the gas-phase addition WO2Cl2 + CH3OH → WO(CH3O)(OH)Cl2 | transition-state theory with Eckart tunneling on PBE0-D3(BJ)//ωB97X-D3(BJ) (remark: not checked against measurements; may be far slower at low pressure) | log10 of the bimolecular rate constant in cm³/(molecule·s) at 100 °C (high-pressure limit) -18.6 | log10 of the bimolecular rate constant in cm³/(molecule·s) at 200 °C (high-pressure limit) -17.8 | log10 of the bimolecular rate constant in cm³/(molecule·s) at 300 °C (high-pressure limit) -17.3 | log10 of the bimolecular rate constant in cm³/(molecule·s) at 400 °C (high-pressure limit) -16.8
RhCl(PF₃)₂ + CH₃CH₂I → Rh(C₂H₅)ClI(PF₃)₂ (gas phase, oxidative addition) | transition-state theory with Eckart tunneling on PBE0-D3(BJ)//ωB97X-D3(BJ) (remark: the same calculation in ωB97M-V missed its lab check on rates; may be far slower at low pressure; backside and radical paths weren't searched) | log10 of the bimolecular rate constant in cm³/(molecule·s) at 100 °C (high-pressure limit) -15.4 | log10 of the bimolecular rate constant in cm³/(molecule·s) at 200 °C (high-pressure limit) -15.4 | log10 of the bimolecular rate constant in cm³/(molecule·s) at 300 °C (high-pressure limit) -15.4 | log10 of the bimolecular rate constant in cm³/(molecule·s) at 400 °C (high-pressure limit) -15.4
gas-phase reaction WCl5 + Si(NH2)(OSiH3)3 → W(NH2)Cl4 + SiCl(OSiH3)3, second reactant: a molecular model of an amino group on oxide; surface modeled: silicon oxynitride | transition-state theory with Eckart tunneling on PW6B95-D3(BJ)//ωB97X-D3(BJ) (remark: not checked against measurements; overstated, as the saddle lies below the reactants; strong spin-orbit coupling is left out) | log10 of the bimolecular rate constant in cm³/(molecule·s) at 100 °C (high-pressure limit) -16.5 | log10 of the bimolecular rate constant in cm³/(molecule·s) at 200 °C (high-pressure limit) -16.6 | log10 of the bimolecular rate constant in cm³/(molecule·s) at 300 °C (high-pressure limit) -16.6 | log10 of the bimolecular rate constant in cm³/(molecule·s) at 400 °C (high-pressure limit) -16.6
the gas-phase protolysis Ni(CH2CHCH2)2 + CH3OH → Ni(CH2CHCH2)(CH3O) + CH3CHCH2 | transition-state theory with Eckart tunneling on ωB97M-V//ωB97X-D3(BJ) (remark: this method missed its lab check on rates; part of the path wasn't followed, so the barrier may be higher) | log10 of the bimolecular rate constant in cm³/(molecule·s) at 100 °C (high-pressure limit) -21.4 | log10 of the bimolecular rate constant in cm³/(molecule·s) at 200 °C (high-pressure limit) -19.9 | log10 of the bimolecular rate constant in cm³/(molecule·s) at 300 °C (high-pressure limit) -18.8 | log10 of the bimolecular rate constant in cm³/(molecule·s) at 400 °C (high-pressure limit) -18.0
the gas-phase addition OsO4 + HCHO → OsO2(HCOO)(OH) | transition-state theory with Eckart tunneling on r2SCAN-D4//ωB97X-D3(BJ) (remark: not checked against measurements; may be far slower at low pressure) | log10 of the bimolecular rate constant in cm³/(molecule·s) at 100 °C (high-pressure limit) -22.4 | log10 of the bimolecular rate constant in cm³/(molecule·s) at 200 °C (high-pressure limit) -20.5 | log10 of the bimolecular rate constant in cm³/(molecule·s) at 300 °C (high-pressure limit) -19.2 | log10 of the bimolecular rate constant in cm³/(molecule·s) at 400 °C (high-pressure limit) -18.2
gas-phase oxidative addition CuCp + Si2H6 → Cu(SiH3)2Cp | transition-state theory with Eckart tunneling on PBE0-D3(BJ)//ωB97X-D3(BJ) (remark: the same calculation in ωB97M-V missed its lab check on rates; in ωB97M-V at 300 °C it's limited by collisions, so only an upper bound; overstated, as the saddle lies below the reactants; may be far slower at low pressure) | log10 of the bimolecular rate constant in cm³/(molecule·s) at 100 °C (high-pressure limit) -9.5 | log10 of the bimolecular rate constant in cm³/(molecule·s) at 200 °C (high-pressure limit) -9.4 | log10 of the bimolecular rate constant in cm³/(molecule·s) at 300 °C (high-pressure limit) -9.4 | log10 of the bimolecular rate constant in cm³/(molecule·s) at 400 °C (high-pressure limit) -9.3
the gas-phase reaction Si(CH3)2(N(CH3)2)2 + cyclo[OSiH2OSiH2] → Si(CH3)2(N(CH3)2)(OSiH2OSiH2N(CH3)2), second reactant: a molecular model of a siloxane ring of two Si; surface modeled: silica | transition-state theory with Eckart tunneling on PW6B95-D3(BJ)//ωB97X-D3(BJ) (remark: not checked against measurements; overstated, as the saddle lies below the reactants) | log10 of the bimolecular rate constant in cm³/(molecule·s) at 100 °C (high-pressure limit) -17.5 | log10 of the bimolecular rate constant in cm³/(molecule·s) at 200 °C (high-pressure limit) -17.2 | log10 of the bimolecular rate constant in cm³/(molecule·s) at 300 °C (high-pressure limit) -17.0 | log10 of the bimolecular rate constant in cm³/(molecule·s) at 400 °C (high-pressure limit) -16.9
gas-phase protolysis Rh(C2H4)2(acac) + HCl → Rh(C2H4)2Cl + Hacac, Hacac: acetylacetone (enol), acac: acetylacetonate | transition-state theory with Eckart tunneling on r2SCAN-D4//ωB97X-D3(BJ) (remark: the same calculation in ωB97M-V missed its lab check on rates) | log10 of the bimolecular rate constant in cm³/(molecule·s) at 100 °C (high-pressure limit) -15.5 | log10 of the bimolecular rate constant in cm³/(molecule·s) at 200 °C (high-pressure limit) -14.9 | log10 of the bimolecular rate constant in cm³/(molecule·s) at 300 °C (high-pressure limit) -14.5 | log10 of the bimolecular rate constant in cm³/(molecule·s) at 400 °C (high-pressure limit) -14.3
gas-phase abstraction Mo(PhEt)2 + H → Mo(cyclo[C(CHCH3)CHCHCHCHCH])(PhEt) + H2, PhEt: ethylbenzene | transition-state theory with Eckart tunneling on PW6B95-D3(BJ)//ωB97X-D3(BJ) (remark: not checked against measurements) | log10 of the bimolecular rate constant in cm³/(molecule·s) at 100 °C (high-pressure limit) -12.2 | log10 of the bimolecular rate constant in cm³/(molecule·s) at 200 °C (high-pressure limit) -11.8 | log10 of the bimolecular rate constant in cm³/(molecule·s) at 300 °C (high-pressure limit) -11.5 | log10 of the bimolecular rate constant in cm³/(molecule·s) at 400 °C (high-pressure limit) -11.3
the gas-phase reaction Si(CH3)2(N(CH3)2)2 + Si(NH2)4 → Si(CH3)2(NH2)(N(CH3)2) + Si(NH2)3(N(CH3)2), second reactant: a molecular model of an amino group; surface modeled: silicon nitride | transition-state theory with Eckart tunneling on PW6B95-D3(BJ)//ωB97X-D3(BJ) (remark: not checked against measurements; one step's saddle wasn't found in DFT) | log10 of the bimolecular rate constant in cm³/(molecule·s) at 100 °C (high-pressure limit) -32.6 | log10 of the bimolecular rate constant in cm³/(molecule·s) at 200 °C (high-pressure limit) -29.3 | log10 of the bimolecular rate constant in cm³/(molecule·s) at 300 °C (high-pressure limit) -27.1 | log10 of the bimolecular rate constant in cm³/(molecule·s) at 400 °C (high-pressure limit) -25.5
exchange reaction TiF₄(g) + SiH₂Cl₂(g) → TiHF₃(g) + SiHCl₂F(g) | transition-state theory with Eckart tunneling on CCSD(T)//ωB97X-D3(BJ) (remark: not checked against measurements; its basis overbinds saddles with such heavy atoms, so the barrier is probably too low) | log10 of the bimolecular rate constant in cm³/(molecule·s) at 100 °C (high-pressure limit) -27.4 | log10 of the bimolecular rate constant in cm³/(molecule·s) at 200 °C (high-pressure limit) -24.6 | log10 of the bimolecular rate constant in cm³/(molecule·s) at 300 °C (high-pressure limit) -22.8 | log10 of the bimolecular rate constant in cm³/(molecule·s) at 400 °C (high-pressure limit) -21.6
gas-phase reaction Al(CH3CH(CH3)O)(CH3)2 + Si(OH)(CH3)(OSiH3)2 → Al(OSi(CH3)(OSiH3)2)(CH3CH(CH3)O)(CH3) + CH4, second reactant: a molecular model of a silanol beside a methyl; surface modeled: a low-k organosilicate | transition-state theory with Eckart tunneling on ωB97M-V//ωB97X-D3(BJ) (remark: not checked against measurements; overstated, as the saddle lies below the reactants) | log10 of the bimolecular rate constant in cm³/(molecule·s) at 100 °C (high-pressure limit) -13.6 | log10 of the bimolecular rate constant in cm³/(molecule·s) at 200 °C (high-pressure limit) -14.6 | log10 of the bimolecular rate constant in cm³/(molecule·s) at 300 °C (high-pressure limit) -15.3 | log10 of the bimolecular rate constant in cm³/(molecule·s) at 400 °C (high-pressure limit) -15.7
addition channel of the gas-phase WOCl₄ + NH₃ reaction leading to W(NH₂)(OH)Cl₄ | transition-state theory with Eckart tunneling on PW6B95-D3(BJ)//ωB97X-D3(BJ) (remark: not checked against measurements; may be far slower at low pressure) | log10 of the bimolecular rate constant in cm³/(molecule·s) at 100 °C (high-pressure limit) -30.6 | log10 of the bimolecular rate constant in cm³/(molecule·s) at 200 °C (high-pressure limit) -27.0 | log10 of the bimolecular rate constant in cm³/(molecule·s) at 300 °C (high-pressure limit) -24.5 | log10 of the bimolecular rate constant in cm³/(molecule·s) at 400 °C (high-pressure limit) -22.8
the gas-phase silylation Hf(CH3O)4 + SiH4 → Hf(CH3O)3(SiH3) + CH3OH | transition-state theory with Eckart tunneling on PW6B95-D3(BJ)//ωB97X-D3(BJ) (remark: not checked against measurements) | log10 of the bimolecular rate constant in cm³/(molecule·s) at 100 °C (high-pressure limit) -33.4 | log10 of the bimolecular rate constant in cm³/(molecule·s) at 200 °C (high-pressure limit) -28.8 | log10 of the bimolecular rate constant in cm³/(molecule·s) at 300 °C (high-pressure limit) -25.8 | log10 of the bimolecular rate constant in cm³/(molecule·s) at 400 °C (high-pressure limit) -23.6
the gas-phase ligand exchange Ru(CH3)Cp(CO)2 + Si2H6 → RuHCp(CO)2 + CH3SiH2SiH3 | transition-state theory with Eckart tunneling on ωB97M-V//ωB97X-D3(BJ) (remark: not checked against measurements; part of the path wasn't followed, so the barrier may be higher) | log10 of the bimolecular rate constant in cm³/(molecule·s) at 100 °C (high-pressure limit) -40.6 | log10 of the bimolecular rate constant in cm³/(molecule·s) at 200 °C (high-pressure limit) -35.2 | log10 of the bimolecular rate constant in cm³/(molecule·s) at 300 °C (high-pressure limit) -31.6 | log10 of the bimolecular rate constant in cm³/(molecule·s) at 400 °C (high-pressure limit) -29.1
the gas-phase ligand exchange BCl3 + BH3 → BHCl2 + BH2Cl | transition-state theory with Eckart tunneling on PW6B95-D3(BJ)//ωB97X-D3(BJ) (remark: not checked against measurements; overstated, as the saddle lies below the reactants) | log10 of the bimolecular rate constant in cm³/(molecule·s) at 100 °C (high-pressure limit) -11.7 | log10 of the bimolecular rate constant in cm³/(molecule·s) at 200 °C (high-pressure limit) -11.9 | log10 of the bimolecular rate constant in cm³/(molecule·s) at 300 °C (high-pressure limit) -12.0 | log10 of the bimolecular rate constant in cm³/(molecule·s) at 400 °C (high-pressure limit) -12.1
the gas-phase ligand exchange SnCl4 + SiH3N(CH3)2 → Sn(N(CH3)2)Cl3 + SiH3Cl | transition-state theory with Eckart tunneling on CCSD(T)//ωB97X-D3(BJ) (remark: not checked against measurements; its basis overbinds saddles with such heavy atoms, so the barrier is probably too low) | log10 of the bimolecular rate constant in cm³/(molecule·s) at 100 °C (high-pressure limit) -19.7 | log10 of the bimolecular rate constant in cm³/(molecule·s) at 200 °C (high-pressure limit) -18.9 | log10 of the bimolecular rate constant in cm³/(molecule·s) at 300 °C (high-pressure limit) -18.3 | log10 of the bimolecular rate constant in cm³/(molecule·s) at 400 °C (high-pressure limit) -17.8
gas-phase silylation Rh(acac)(cod) + SiH4 → Rh(SiH3)(cod) + Hacac, Hacac: acetylacetone (enol), acac: acetylacetonate, cod: 1,5-cyclooctadiene | transition-state theory with Eckart tunneling on PW6B95-D3(BJ)//ωB97X-D3(BJ) (remark: not checked against measurements) | log10 of the bimolecular rate constant in cm³/(molecule·s) at 100 °C (high-pressure limit) -27.6 | log10 of the bimolecular rate constant in cm³/(molecule·s) at 200 °C (high-pressure limit) -24.4 | log10 of the bimolecular rate constant in cm³/(molecule·s) at 300 °C (high-pressure limit) -22.3 | log10 of the bimolecular rate constant in cm³/(molecule·s) at 400 °C (high-pressure limit) -20.7
the gas-phase oxidative addition Mo(CO)5 + SiH4 → MoH(SiH3)(CO)5 | transition-state theory with Eckart tunneling on PW6B95-D3(BJ)//ωB97X-D3(BJ) (remark: the same calculation in ωB97M-V missed its lab check on rates; a far lower saddle may exist; may be far slower at low pressure) | log10 of the bimolecular rate constant in cm³/(molecule·s) at 100 °C (high-pressure limit) -18.8 | log10 of the bimolecular rate constant in cm³/(molecule·s) at 200 °C (high-pressure limit) -17.5 | log10 of the bimolecular rate constant in cm³/(molecule·s) at 300 °C (high-pressure limit) -16.6 | log10 of the bimolecular rate constant in cm³/(molecule·s) at 400 °C (high-pressure limit) -15.9
the gas-phase ligand exchange WCl6 + AlH3 → WHCl5 + AlH2Cl | transition-state theory with Eckart tunneling on PBE0-D3(BJ)//ωB97X-D3(BJ) (remark: not checked against measurements; part of the path wasn't followed, so the barrier may be higher) | log10 of the bimolecular rate constant in cm³/(molecule·s) at 100 °C (high-pressure limit) -14.2 | log10 of the bimolecular rate constant in cm³/(molecule·s) at 200 °C (high-pressure limit) -13.8 | log10 of the bimolecular rate constant in cm³/(molecule·s) at 300 °C (high-pressure limit) -13.5 | log10 of the bimolecular rate constant in cm³/(molecule·s) at 400 °C (high-pressure limit) -13.3
gas-phase reaction RuO4 + Si(NH2)(OSiH3)3 → RuO3(NHSi(OSiH3)3)(OH), second reactant: a molecular model of an amino group on oxide; surface modeled: silicon oxynitride | transition-state theory with Eckart tunneling on PBE0-D3(BJ)//ωB97X-D3(BJ) (remark: not checked against measurements; spin-contaminated; part of the path wasn't followed, so the barrier may be higher) | log10 of the bimolecular rate constant in cm³/(molecule·s) at 100 °C (high-pressure limit) -31.6 | log10 of the bimolecular rate constant in cm³/(molecule·s) at 200 °C (high-pressure limit) -28.3 | log10 of the bimolecular rate constant in cm³/(molecule·s) at 300 °C (high-pressure limit) -26.1 | log10 of the bimolecular rate constant in cm³/(molecule·s) at 400 °C (high-pressure limit) -24.4
the gas-phase reaction Ru(C2H5)Cp(CO)2 + Si(OH)(NH2)3 → Ru(OSi(NH2)3)Cp(CO)2 + C2H6, second reactant: a molecular model of a silanol on nitride; surface modeled: silicon nitride | transition-state theory with Eckart tunneling on PW6B95-D3(BJ)//ωB97X-D3(BJ) (remark: not checked against measurements) | log10 of the bimolecular rate constant in cm³/(molecule·s) at 100 °C (high-pressure limit) -43.6 | log10 of the bimolecular rate constant in cm³/(molecule·s) at 200 °C (high-pressure limit) -37.9 | log10 of the bimolecular rate constant in cm³/(molecule·s) at 300 °C (high-pressure limit) -34.1 | log10 of the bimolecular rate constant in cm³/(molecule·s) at 400 °C (high-pressure limit) -31.5
addition channel of the gas-phase MoO₂Br₂ + SiH₄ reaction leading to MoO(SiH₃)(OH)Br₂ | transition-state theory with Eckart tunneling on PW6B95-D3(BJ)//ωB97X-D3(BJ) (remark: not checked against measurements; may be far slower at low pressure) | log10 of the bimolecular rate constant in cm³/(molecule·s) at 100 °C (high-pressure limit) -36.3 | log10 of the bimolecular rate constant in cm³/(molecule·s) at 200 °C (high-pressure limit) -31.6 | log10 of the bimolecular rate constant in cm³/(molecule·s) at 300 °C (high-pressure limit) -28.4 | log10 of the bimolecular rate constant in cm³/(molecule·s) at 400 °C (high-pressure limit) -26.0
gas-phase reaction Si(CH3)3(NHSi(CH3)3) + Si(NH2)4 → Si(CH3)3(NHSi(NH2)3) + Si(CH3)3(NH2), second reactant: a molecular model of an amino group; surface modeled: silicon nitride | transition-state theory with Eckart tunneling on PW6B95-D3(BJ)//ωB97X-D3(BJ) (remark: not checked against measurements) | log10 of the bimolecular rate constant in cm³/(molecule·s) at 100 °C (high-pressure limit) -38.9 | log10 of the bimolecular rate constant in cm³/(molecule·s) at 200 °C (high-pressure limit) -34.2 | log10 of the bimolecular rate constant in cm³/(molecule·s) at 300 °C (high-pressure limit) -31.1 | log10 of the bimolecular rate constant in cm³/(molecule·s) at 400 °C (high-pressure limit) -28.9